* solid Rh(C13H19)(cod) (C13H19 has SMILES C=C(C)[CH-]C1=CCC2CC1C2(C)C), molecular crystal, space group P21, 4 formula units per primitive cell, hypothetical packing copied from the Ir analogue: rev-vdW-DF2 mean Rh-C bond length 2.222 Å, shortest C···H contact between neighbouring molecules 2.61 Å, shortest intermolecular hydrogen–hydrogen contact distance 2.06 Å, shortest intermolecular carbon–carbon contact distance 3.52 Å
* solid Rh(C11H18P)(CO) (C11H18P has SMILES CCP(CC)CCc1cc[cH-]c1), molecular crystal, space group Pna21, 4 formula units per primitive cell: rev-vdW-DF2 mean Rh-C bond length 2.217 Å, mean Rh-P bond length 2.229 Å, shortest C···H contact between neighbouring molecules 2.57 Å, shortest intermolecular hydrogen–hydrogen contact distance 2.18 Å, shortest intermolecular carbon–carbon contact distance 3.36 Å, shortest Rh···C contact between neighbouring molecules 4.24 Å